1. Mg-Zr co-doped h-BN-like AlN (16.7% Mg, 16.7% Zr of cation sites), constrained to be planar, epitaxial constraint: wurtzite-phase (0001), biaxial strain +2%, single quasirandom configuration, Al32Mg8Zr8N48: HSE06 on r2SCAN+rVV10 geometries (remark: not checked against measurements) E_VBM − E_VBM(wurtzite film), aligned at the anions 0.67 eV, lowest unoccupied level with respect to that of the wurtzite film, using the anions for alignment -0.58 eV